RPBE ΔSCF on r2SCAN+rVV10 geometries predicts that a surface Ir atom (bonded to 9 Ir, and to O of the adsorbate; 1.2 Å below the adsorbate-free surface's top heavy atom) beside intact adsorbed MoOCl4 on Ir(111), with a quarter layer of O in fcc hollows (2×2) (coverage 0.98 per nm²) (remark: its lab check passed, but had no case like this; at best metastable, as a reacted form is lower) has an Ir 4f7/2 binding energy (referenced to the Fermi level, calibrated to one measured line) of 60.45 eV and an Ir 4f7/2 binding energy shift relative to the substrate peak of -0.36 eV.